Computed values

r²SCAN predicts that rhombohedral YScN₂ (space group No. 166) has an electron mass (in the ab plane) of 0.24 m_e and an electron mass (along c) of 0.23 m_e.